DFT results

tetragonal Pd4Ca2As3Sb (space group P-4m2, #115)
functional: HSE06
remark: doubtful: it includes the strain energy of another functional's geometry
formation energy: -0.8 eV/atom

1T-NbS2, under 0.5 GPa pressure
functional: HSE06+D3(BJ)
calculated band gap: 0.0 eV
experiment: NbS2 (phase not stated) at ambient pressure: band gap 0 eV (a metal, no gap)

monoclinic PtNi3Nb8 (space group C2/m, #12)
functional: MACE-MPA-0 (machine-learned potential)
formation energy: -0.2 eV/atom

monoclinic AlIn3N3As (space group Pm, #6), under biaxial strain of +1.2% in the (100) plane
functional: PBEsol
calculated band gap: 0.0 eV

Sr2ZrSnO6 (space group P21/c)
functional: PBEsol
calculated smallest direct gap: 4.285 eV

monoclinic Zn4TeSSe2 (space group Cm, #8), -2.4% uniaxial deformation along [010]
functional: PBEsol
energy relative to the unstrained cell: 3.671 meV/atom
uniaxial stress, positive in tension: -2.004 GPa

CH4N2O (space group P21212), at 2 GPa
functional: rVV10
remark: doubtful
hole mass (harmonic mean over directions): 3.684 m_e

Zr2Co2Ag (space group Immm)
functional: PET-OMat-S (machine-learned potential)
bulk modulus: 135 GPa

trigonal ReTiSTe3 (space group P3m1, #156)
functional: OFR2
density of states within about 0.2 eV of the Fermi level: 0.650 states/eV per atom

Ru2Co3Si10 (space group R-3m)
functional: r2SCAN
density of states within about 0.4 eV of the Fermi level: 0.367 states/eV per atom

orthorhombic Sn3NiCr2 (space group Cmmm, #65)
functional: BEEF-vdW
density of states within about 0.2 eV of the Fermi level: 0.587 states/eV per atom
largest spin moment on one atom: 2.792 μB

MnHfSb2 (space group P-3m1)
functional: PBEsol
lowest optical phonon at the zone centre (negative if imaginary): 137.6 cm⁻¹

orthorhombic ScCl3 (space group Pmmn, #59), lattice fixed to that of YCl3
functional: rev-vdW-DF2
onset of strong absorption (10 per μm): 3.490 eV
reflectance at 589 nm: 13.55 %
refractive index at 589 nm: 2.165
extinction coefficient at 589 nm: 0.000
refractive index at 193 nm: 1.457
extinction coefficient at 193 nm: 1.097

tetragonal PtLi4O4 (space group I4/m, #87)
functional: r2SCAN
remark: doubtful: two programs disagree under PBEsol
lattice constant a: 6.827 Å
lattice constant c: 3.803 Å

orthorhombic FeAl5V2 (space group Cmmm, #65), under 2.5 GPa pressure
functional: PET-OMat-S (machine-learned potential)
volume: 14 Å³/atom

Si5Ge4Sn (space group Imm2), at 2 GPa
functional: PET-OMat-S (machine-learned potential)
volume: 22 Å³/atom